Q: What does PET-OMat-S (machine-learned potential) give for Co2NiPd [P21/m, No. 11] (biaxially strained by +2% in the (100) plane, cell otherwise fixed)?
A: The strain energy per atom is 12.31 meV/atom and the average in-plane stress (tensile positive) is 7.785 GPa.

Q: What does GLLB-SC give for GeLi8O6 [R-3, No. 148] (-0.8% (0001) biaxial strain)?
A: The average electron effective mass is 0.74 m0.

Q: What does PBE give for ordered MnS0.5Se0.5 [P21/m, No. 11]?
A: The atomic volume is 18.2 Å^3/atom.

Q: What does LDA give for Ba2TiNbS6 [P-3m1]?
A: The unit-cell parameter a is 6.669 Å, the unit cell dimension c is 5.634 Å, the mass density is 4.650 g/cm3 and the average distance from each atom to its closest neighbor is 2.602 Å.

Q: What does SevenNet-0 (machine-learned potential) give for ordered Cd0.75Zn0.25Se0.5Te0.5 [P3m1, No. 156]?
A: The atomic volume is 31.3 Å^3/atom.

Q: What does revPBE give for AuO2Rb [Cmcm, No. 63] (+1.6% (001) biaxial strain)?
A: The strain energy per atom is 1.867 meV/atom and the average in-plane stress (tensile positive) is 0.720 GPa.

Task: estimate the PW91 result for KO6ScTi2 [Pmm2, No. 25].
Answer: theoretical smallest direct gap 3.065 eV

Q: What does PBE+D3(BJ) give for Cl4LiN4Zr4 [R-3m, No. 166] (+1.5% (0001) biaxial strain)?
A: The atomic volume is 16.8 Å^3/atom.

Task: estimate the PBE result for FeIrNi2 [Pmm2, No. 25].
Answer: atomic volume 12.2 Å^3/atom

Q: What does PBE+U give for CrHgO3 [P4/mbm, No. 127]?
A: The unit-cell parameter a is 5.556 Å and the unit cell dimension c is 3.753 Å.

Q: What does PBE give for HfO8SiSn2 [Pm, No. 6]?
A: The average electron effective mass is 0.32 m0.

Q: What does r2SCAN give for CSi2 [Cm]?
A: The electronic density of states near the Fermi level (within about 0.4 eV) is 0.058 states/eV per atom.